DFT results

Task: estimate the revTPSS result for the (001) face of cotunnite-type PbF2 (11.5 Å thick film).
Answer: IP 6.27 eV

Q: What does PBEsol give for the (110) face of W2MoSi6 in I4/mmm, No. 139 (9.1 Å thick film)?
A: The D(E) averaged from about 0.2 eV below to about 0.2 eV above EF is 0.457 states/eV per atom.

Q: What does PBE+D3(BJ) give for AlCl3 in C2/m, No. 12?
A: The mh* (harmonic average over directions) is 1.599 mₑ.

Task: estimate the PBEsol+SOC result for ZrGa3 in I4/mmm, No. 139.
Answer: D(E) averaged from about 0.4 eV below to about 0.4 eV above EF 0.296 states/eV per atom